Q: What does rev-vdW-DF2 give for N₂ adsorbed on F-precovered Rh(111) with 11.9 F atoms per nm² (slab cell with a surface area of 1.01 nm²)?
A: The closest N(ads)–Rh(surf) contact is 2.01 Å and the intramolecular N–N bond length of the adsorbed species is 1.10 Å.